Compound	Symmetry	Case	Method	Surface energy per unit area [J/m^2]
sinhalite (MgAlBO₄)	-	(1 1 1) slab	r2SCAN	1.72
(112̄2) Th₅CSb₃ surface	P6₃/mcm, no. 193	-	r2SCAN	1.09
(1 0 1̄) BaMgCrF₇ surface	P2₁/c, no. 14	-	r2SCAN+U	0.63
(1 3 1) Sr₇In₃N₂ surface	Cmmm, no. 65	-	PBEsol	0.63
Zr12AgAl3	P4/mmm	(100) surface	r2SCAN	1.74
(1 0 2) AgCuCdGeSe₄ surface	I4̄, no. 82	-	r2SCAN	0.38
(0001) Mg₃In₂Se₆ surface	R3̄m, no. 166	-	r2SCAN+rVV10	0.13
(3 3 1) pyrochlore La₂Hf₂O₇ surface	Fd3̄m, no. 227	-	r2SCAN	1.32
Bi2In2Se5	P-3m1	(01-12) surface	r2SCAN+rVV10	0.53
(1 0 1) Mg₇Au₂In surface	I4/mmm, no. 139	-	r2SCAN+rVV10	0.98
scheelite-type CaMoO4	I41/a	(114) surface	r2SCAN+rVV10	0.83
(1 1 6) Hf₂Zn surface	I4/mmm, no. 139	-	r2SCAN	2.08
Hg(CN)2	I-42d	(103) surface	r2SCAN+rVV10	0.20
(1 0 3) Ca₂GeO₄ surface	P2₁/c, no. 14	-	r2SCAN	0.89
(0 0 1) Na₂Ca₂Ta₃O₁₀ surface	I4/mmm, no. 139	-	r2SCAN	0.50
(1 0 1) Cd₁₁In surface	Amm2, no. 38	-	r2SCAN	0.50